The etch step (*Si)GeF3 + HF(g) + H2O(g) → *SiH + GeF4(g) + H2O(g) (HF breaking the last Ge-Si back bond, with H2O as the proton's relay; once the site has reacted with 2 HF) on dimerized Si<sub>0.5</sub>Ge<sub>0.5</sub>(100)-(2×1) with all dimer atoms singly capped by hydrogen (initial d(Ge-F) = 1.73, 1.75, 1.75 Å and d(Ge-Si) = 2.39 Å at the reacting Ge, 2.39 Å bond broken, cell area 1.22 nm²) was studied in r2SCAN+rVV10 (remark: may include the relief of strain in an etched pit; one random arrangement of the alloy), where its d(Si–H) of the new bond in the product equals 1.49 Å.